We ran HSE06 on r2SCAN geometries on an O atom (bonded to 1 In and 3 Zn at 1.98 to 2.21 Å) in amorphous InGaZnO$_{4}$ (quenched sample no. 5, free of defects) (remark: such values missed their lab check; a learned potential made the glass) and found that its NQCC C_Q for ¹⁷O is 4.27 MHz.